r²SCAN run on (0 0 1) Ag2B2SeS3 surface [C2, No. 5], S termination above B, from the bulk band edges finished: E_vac − E_CBM = 3.73 eV
r²SCAN run on BxGa1−xP (x = 0.923) [F-43m, No. 216], statistically disordered mixed crystal finished: average first-neighbour B–P interatomic distance = 1.98 Å, average first-neighbour Ga–P interatomic distance = 2.22 Å
DD-RSH-CAM run on Bi2O2Se [I4/mmm, No. 139], vacancy on the Se sublattice (remark: further charges may be stable) finished: (+2/+1) CTL above the VBM = 1.03 eV, (+2/+1) CTL below the CBM = 0.00 eV, (+1/0) CTL above the VBM = 1.03 eV, (+1/0) CTL below the CBM = 0.00 eV
PBE0 run on baddeleyite-type HfO2, defect pair of S at the O position and N in an interstitial position (remark: S_O–N_i(-3) may not be converged; S_O–N_i can rearrange into a lower defect; N_i(-3) can rearrange into a lower defect; the host may rearrange around N_i(-3); N_i can rearrange into a lower defect; a level of S_O–N_i may be missing) finished: pairing energy for S_{O} (q = 0) + N_{i} (q = -3) -> (S_{O}-N_{i}) (q = -3) (positive = bound) = 0.44 eV
r²SCAN with HSE06 band edges run on Ruddlesden–Popper Ti2Nd2O5S2, N at the S position (remark: further charges may be stable) finished: number of unpaired electrons per defect of charge 0 = 1, number of unpaired electrons per defect of charge -1 = 0.00
r²SCAN+rVV10 with HSE06 band edges run on InCdPSe [R3m, No. 160], vacancy on the In sublattice, Δμ at the growth limit of lowest defect ΔHf finished: defect formation energy ΔHD,q (q = +3, EF = EV) = 1.55 eV, defect formation energy ΔHD,q (q = +2, EF = EV) = 2.04 eV, defect formation energy ΔHD,q (q = +1, EF = EV) = 2.11 eV, defect formation energy ΔHD,q (q = 0, EF = EV) = 3.25 eV, defect formation energy ΔHD,q (q = -2, EF = EV) = 5.42 eV, defect formation energy ΔHD,q (q = -3, EF = EV) = 6.68 eV
HSE06 run on 4H-SiC, defect pair of Mg at the Si position and O in an interstitial position (remark: shallow levels aren't counted) finished: highest stable charge state = 1 e, lowest stable q = -2 e
r²SCAN run on Sc2BaSi3O10 [P21/m, No. 11], excess electron self-trapped as a small polaron finished: stabilisation energy of the self-trapped state = 0.98 eV, energy level below the conduction band minimum = 2.15 eV, energy cost of the lattice distortion = 1.17 eV, activation energy for hopping = 0.28 eV